Calculated properties

Within r2SCAN+rVV10, a (110)-oriented surface of BiNiLa in F-43m (4.7 Å thick layer) is found to have an electron affinity of 2.62 eV. Neutral tin on the selenium site (next to 2 Ge and 1 Sn) in a sheet of Ge6SnSe8 (30 atoms/cell) was studied in DFT-LDA, where its electron affinity equals 4.76 eV. A (110)-oriented surface of PdSrTe in I4_1md (14.1 Å thick layer) was studied in DFT (PBEsol), where its electron affinity equals 3.33 eV. A (100)-oriented surface of InPS2Se2 in C2 (11.8 Å thick layer) was studied in hybrid DFT (HSE06), where its electron affinity equals 4.07 eV.